Simulation summary

According to DD-RSH-CAM, interstitial Ta in HfZrO4 (P21) (an ordered alloy) (remark: this charge state isn't settled) has a distance from the Ta atom to its nearest neighbour, O (charge +5) of 1.89 Å, a distance from the Ta atom to its nearest neighbour, O (charge +4) of 1.92 Å and a distance from the Ta atom to its nearest neighbour, O (charge +1) of 2.10 Å.

At the DD-RSH-CAM level, a Ta-on-Pb substitution in antiferroelectric PbZrO₃ (on the 4h site with 8 O neighbours at a mean 2.73 Å) (remark: this charge state isn't settled) shows a distance from the Ta atom to its nearest neighbour, O (charge +3) of 1.93 Å, a displacement of the Ta atom from the lattice site (charge +3) of 0.48 Å, a distance from the Ta atom to its nearest neighbour, O (charge +1) of 1.93 Å and a displacement of the Ta atom from the lattice site (charge +1) of 1.46 Å.

At the DD-RSH-CAM level, a Ta-on-Nb substitution in ferroelectric LiNbO₃ (R3c) shows a distance from the Ta atom to its nearest neighbour, O (charge +4) of 1.81 Å, a displacement of the Ta atom from the lattice site (charge +4) of 0.23 Å, a distance from the Ta atom to its nearest neighbour, O (charge 0) of 1.88 Å and a displacement of the Ta atom from the lattice site (charge 0) of 0.04 Å.

According to DD-RSH-CAM, a Ta-on-Si substitution in N2 O1 Si2 (Cmc2₁) (remark: this charge state isn't settled) has a distance from the Ta atom to its nearest neighbour, O (charge -2) of 1.79 Å, a displacement of the Ta atom from the lattice site (charge -2) of 0.70 Å, a distance from the Ta atom to its nearest neighbour, O (charge -4) of 1.94 Å and a displacement of the Ta atom from the lattice site (charge -4) of 0.78 Å.

According to DFT (r2SCAN), Ta in an interstitial position in baddeleyite-type HfO₂ (remark: this charge state isn't settled) has a distance from the Ta atom to its nearest neighbour, O (charge +3) of 2.02 Å.

According to DD-RSH-CAM, a Ta-on-Ga substitution in Ga1 In1 O4 Zn1 (R3m) has a distance from the Ta atom to its nearest neighbour, O (charge +2) of 1.88 Å and a displacement of the Ta atom from the lattice site (charge +2) of 0.01 Å.

At the hybrid DFT (HSE06) level, interstitial Ta in wurtzite ZnO (P63mc) (remark: this charge state isn't settled) shows a distance from the Ta atom to its nearest neighbour, O (charge +5) of 1.95 Å.

According to DD-RSH-CAM, Ta in an interstitial position in tetragonal BaTiO₃ (remark: the perfect host is probably unstable at 0 K; this charge state isn't settled) has a distance from the Ta atom to its nearest neighbour, O (charge +5) of 1.85 Å, a distance from the Ta atom to its nearest neighbour, O (charge +4) of 1.86 Å and a distance from the Ta atom to its nearest neighbour, O (charge +3) of 1.87 Å.